PBEsol run on Ba3Ga4Si2 (C2/m), Si_i^0 defect, 27-atom cell finished: electronic density of states near the Fermi level (within about 0.4 eV) = 0.454 states/eV per atom
PBEsol run on Sr5MgZn2 (Fmmm), neutral Mg-on-Zn antisite, 32-atom cell finished: electronic density of states near the Fermi level (within about 0.4 eV) = 1.118 states/eV per atom
r2SCAN run on Pt7PdGe3Si5 (Pm) finished: electronic density of states near the Fermi level (within about 0.4 eV) = 0.250 states/eV per atom
vdW-DF2 run on Sc4CN (P2/m), N_i^0 defect, 24-atom cell finished: electronic density of states near the Fermi level (within about 0.4 eV) = 0.775 states/eV per atom
HSE06 run on Ti2MoC2Si (P63mc) finished: electronic density of states near the Fermi level (within about 0.4 eV) = 0.256 states/eV per atom
optB86b-vdW run on CuNb2Sb3 (P-4m2) finished: electronic density of states near the Fermi level (within about 0.4 eV) = 0.600 states/eV per atom
PBEsol run on VPdNi6 (P4/mmm) finished: electronic density of states near the Fermi level (within about 0.4 eV) = 1.392 states/eV per atom, degree of spin polarisation around EF = -1.24 %, largest local spin magnetic moment μ_spin = 0.016 Bohr magnetons
r2SCAN run on Heusler ZrAu2In (Fm-3m) finished: electronic density of states near the Fermi level (within about 0.4 eV) = 0.332 states/eV per atom
r2SCAN+SOC run on YNb2Pd9 (P4/mmm), W_Nb defect, 1 in 8 finished: electronic density of states near the Fermi level (within about 0.4 eV) = 0.840 states/eV per atom
r2SCAN run on Ru3Rh4Co7 (P3m1), Cu_Rh defect (site 4 of 4), 25% Cu finished: electronic density of states near the Fermi level (within about 0.4 eV) = 0.978 states/eV per atom, degree of spin polarisation around EF = -21.75 %, M_tot per cell = 13.83 Bohr magnetons, largest local spin magnetic moment μ_spin = 2.043 Bohr magnetons
HSEsol run on RuWO5 (Amm2) finished: electronic density of states near the Fermi level (within about 0.4 eV) = 0.154 states/eV per atom
rev-vdW-DF2 run on LaPd2Al2 (P4/nmm) finished: electronic density of states near the Fermi level (within about 0.4 eV) = 0.716 states/eV per atom
r2SCAN run on HfMo3Se2Te6 (P3m1) finished: electronic density of states near the Fermi level (within about 0.4 eV) = 0.218 states/eV per atom
HSE06 run on Zr3Pd5 (P4/mmm) finished: electronic density of states near the Fermi level (within about 0.4 eV) = 0.426 states/eV per atom
GAM run on Fe5AgPt3Ni (Pmm2) finished: electronic density of states near the Fermi level (within about 0.4 eV) = 0.719 states/eV per atom, degree of spin polarisation around EF = -62.29 %, largest local spin magnetic moment μ_spin = 3.068 Bohr magnetons
vdW-DF2 run on Hf5ZrN6 (R32) finished: electronic density of states near the Fermi level (within about 0.4 eV) = 0.260 states/eV per atom